Calculated properties

4H-SiC, substitutional W on the C site, 4H polytype, hexagonal C site, charge state +2, W relaxed off-center, resembling a vacancy-interstitial pair by r2SCAN meta-GGA → shortest W–Si distance among the neighbors of W and of its initial site 2.21 Å, stretching constant k(W–Si) for the nearest Si among atoms neighboring W or its starting site 21.2 eV/Å², interatomic distance from W to each of its 2 nearest C among the neighbours of W and of its original site 2.22 Å, W–C stretching force constant for the 2 nearest C atoms among the neighbors of W and of its initial site 10.2 eV/Å², distance r(W–Si) for the 2nd to 3rd nearest of the Si atoms adjacent to W or to its site before relaxation 2.32 Å, W–Si stretching force constant for the 2nd to 3rd nearest Si atoms among the neighbors of W and of its initial site 13.6 eV/Å²